Simulation summary

Task: estimate the r²SCAN+rVV10 result for Pb6CdSe7 (space group I4/mmm).
Answer: hole mass (harmonic mean over directions) 0.199 m_e

Q: What does DFT-LDA give for ScHfTaO6 (space group P42nm)?
A: The hole mass (harmonic mean over directions) is 2.043 m_e.

Q: What does DFT (PBEsol) give for Pb3CdSSe3 (space group Cm)?
A: The hole mass (harmonic mean over directions) is 0.229 m_e, the shear modulus (Hill average) is 24.47 GPa, the Young's modulus (Hill average) is 64.29 GPa, the Poisson's ratio (Hill average) is 0.314 and the longitudinal speed of sound in a polycrystal is 3.364 km/s.

Q: What does r²SCAN+D3(BJ) give for H6O2ICl (space group R3m) (remark: doubtful: two programs disagree under rVV10)?
A: The hole mass (harmonic mean over directions) is 2.032 m_e.

Q: What does DFT-LDA give for ordered Sc0.6In0.4N (space group Immm)?
A: The hole mass (harmonic mean over directions) is 0.439 m_e.

Task: estimate the HSE06+D3(BJ) result for Hf2Sn2Te3S5 (space group P1) (remark: doubtful: the gap is so narrow that the bands may be inverted).
Answer: hole mass (harmonic mean over directions) 0.464 m_e

Q: What does DFT (PBEsol) give for MgCdZn4O6 (space group Pmm2)?
A: The hole mass (harmonic mean over directions) is 0.516 m_e, the shear modulus (Hill average) is 33.89 GPa, the Young's modulus (Hill average) is 93.72 GPa, the Poisson's ratio (Hill average) is 0.383 and the longitudinal speed of sound in a polycrystal is 5.688 km/s.

Q: What does r2SCAN meta-GGA give for KAg2PSe4 (space group I-42m)?
A: The hole mass (harmonic mean over directions) is 0.478 m_e.

Task: estimate the r²SCAN+D3(BJ)-ATM result for NaLiHgSiSe4 (space group I-4).
Answer: hole mass (harmonic mean over directions) 1.212 m_e, highest zone-centre vibration of the computed cell 435.3 cm⁻¹ and energy of mixing from Li2HgSiSe4 and Na2HgSiSe4 in the I-42m structure 11.34 meV/atom

Q: What does r2SCAN meta-GGA give for ScGaAl2N4 (space group Cmmm)?
A: The hole mass (harmonic mean over directions) is 0.601 m_e.

Task: estimate the DFT (PBEsol) result for GaAl2N3 (space group I-4m2) (-2% biaxial strain in the (001) plane) (remark: doubtful).
Answer: hole mass (harmonic mean over directions) 0.580 m_e

Task: estimate the DFT-LDA result for CaMg3Se4 (space group Pm-3m).
Answer: hole mass (harmonic mean over directions) 0.313 m_e and highest zone-centre vibration of the computed cell 268.0 cm⁻¹

Q: What does rMGGAC give for HfZrRh2Sb2 (space group R3m)?
A: The hole mass (harmonic mean over directions) is 0.387 m_e.

Q: What does DFT (PBEsol) give for LaAuOS (space group P4/nmm)?
A: The hole mass (harmonic mean over directions) is 0.392 m_e.

Task: estimate the r2SCAN meta-GGA result for MgPb4S5 (space group Immm).
Answer: hole mass (harmonic mean over directions) 0.273 m_e, shear modulus (Hill average) 25.98 GPa, Young's modulus (Hill average) 67.91 GPa, Poisson's ratio (Hill average) 0.307, longitudinal speed of sound in a polycrystal 3.720 km/s and transverse speed of sound in a polycrystal 1.964 km/s

Q: What does r²SCAN+D3(BJ) give for Sn3TeSe5 (space group R3)?
A: The hole mass (harmonic mean over directions) is 0.730 m_e.

Task: estimate the DFT-LDA result for Sr3As2 (space group P-3m1).
Answer: hole mass (harmonic mean over directions) 0.243 m_e, shear modulus (Hill average) 19.93 GPa, Young's modulus (Hill average) 51.46 GPa, elastic constant C11 73.81 GPa, elastic constant C12 34.61 GPa and elastic constant C13 30.95 GPa

Task: estimate the r2SCAN meta-GGA result for Ca2AlVO6 (space group Fm-3m) (remark: doubtful).
Answer: hole mass (harmonic mean over directions) 1.071 m_e

Task: estimate the r²SCAN+D3(BJ)-ATM result for CdGa4Sb4Te (space group R3m).
Answer: hole mass (harmonic mean over directions) 0.068 m_e

Task: estimate the TASK result for Pb3MgS2Se2 (space group R-3m).
Answer: hole mass (harmonic mean over directions) 0.231 m_e

Task: estimate the r²SCAN+rVV10 result for Cu2YBiO6 (space group R3) (remark: doubtful).
Answer: hole mass (harmonic mean over directions) 0.795 m_e and largest spin moment on one atom 0.759 μB

Q: What does r2SCAN meta-GGA give for MgZn2S2Se (space group P3m1)?
A: The hole mass (harmonic mean over directions) is 0.414 m_e.

Task: estimate the DFT (PBEsol) result for Ca2TaNO3 (space group Cmcm) (remark: doubtful).
Answer: hole mass (harmonic mean over directions) 0.413 m_e

Task: estimate the HSE06 hybrid DFT result for NaFeO3 (space group R-3c) (remark: not the ground state; doubtful).
Answer: hole mass (harmonic mean over directions) 1.671 m_e

Q: What does DFT (PBEsol) give for YAlF6 (space group Fm-3m) (remark: doubtful)?
A: The hole mass (harmonic mean over directions) is 3.772 m_e.

Q: What does DFT (PBEsol) give for MgCdHgS3 (space group Imm2)?
A: The hole mass (harmonic mean over directions) is 0.328 m_e, the shear modulus (Hill average) is 16.98 GPa, the Young's modulus (Hill average) is 46.52 GPa, the Poisson's ratio (Hill average) is 0.369 and the longitudinal speed of sound in a polycrystal is 4.064 km/s.

Task: estimate the DFT (PBEsol) result for CaZnAsH (space group R-3m).
Answer: hole mass (harmonic mean over directions) 0.258 m_e, shear modulus (Hill average) 43.91 GPa, Young's modulus (Hill average) 105.7 GPa, elastic constant C11 130.6 GPa and elastic constant C12 36.85 GPa

Task: estimate the r2SCAN meta-GGA result for ScAgZrS4 (space group Imma).
Answer: hole mass (harmonic mean over directions) 0.416 m_e

Q: What does DFT (PBEsol) give for Ba2Cu3AgO4 (space group C2/m)?
A: The hole mass (harmonic mean over directions) is 0.921 m_e, the shear modulus (Hill average) is 21.27 GPa, the Young's modulus (Hill average) is 58.15 GPa, the highest zone-centre vibration of the computed cell is 621.5 cm⁻¹, the energy of mixing from BaCu2O2 and BaAg2O2 in the I41/amd structure is -3.235 meV/atom and the Poisson's ratio (Hill average) is 0.367.

Q: What does DFT-LDA give for Sr2SiGeO6 (space group P2_1)?
A: The hole mass (harmonic mean over directions) is 4.114 m_e.

Task: estimate the WC result for Mg2PbSiPAs3 (space group P1).
Answer: hole mass (harmonic mean over directions) 0.185 m_e

Q: What does r2SCAN meta-GGA give for LuSc2InN4 (space group Pmmm)?
A: The hole mass (harmonic mean over directions) is 0.549 m_e.